{"formula": "Mg2TaO4", "sg": "P1", "case": "no spin", "xc": "r2SCAN", "theoretical density [g/cm^3]": 6.17, "E_coh per atom [eV atom⁻¹]": 6.16}
{"formula": "Sc4AlN5", "sg": "P63/mmc", "xc": "r2SCAN", "theoretical density [g/cm^3]": 4.25, "E_hull (compound itself excluded from the hull) [meV per atom]": 158, "E_coh per atom [eV atom⁻¹]": 6.28}
{"formula": "BaSn2As2", "sg": "P63/mmc, #194", "xc": "G0W0@HSE06 with spin-orbit coupling", "E_inv (G0W0, negative for inverted bands) [eV]": -0.07, "class margin from G₀W₀ quasiparticle energies [eV]": 0.07}
{"formula": "WOsIr", "sg": "I41/amd", "xc": "PBEsol", "theoretical density [g/cm^3]": 21.64, "E_hull (compound itself excluded from the hull) [meV per atom]": 94, "D(EF) [per eV per atom]": 0.74}
{"formula": "ZrNb3Fe6Ga2(10-13)", "sg": "P3m1, #156", "xc": "r2SCAN", "E_surf [J/m2]": 2.4}
{"formula": "Ta3BC2", "sg": "Pmmm, #47", "xc": "r2SCAN", "theoretical density [g/cm^3]": 14.25, "E_hull (compound itself excluded from the hull) [meV per atom]": 17, "E_coh per atom [eV atom⁻¹]": 8.28, "D(EF) [per eV per atom]": 0.27}
{"formula": "ZnMn2SiS5", "sg": "C222, #21", "xc": "r2SCAN+rVV10", "formation energy per atom [eV atom⁻¹]": -0.9}
{"formula": "CoPd2ZrO6", "sg": "P1, #1", "xc": "r2SCAN+U", "remark": "the magnetic order is undecided", "magnetic moment [μB per atom]": 0.2}